Simulation summary

crystal & space group & method & calculated bandgap energy [eV] \\
\hline
tetragonal YOBr (yttrium oxybromide) & P4/nmm, no. 129 & r2SCAN+D4 & 5.01 \\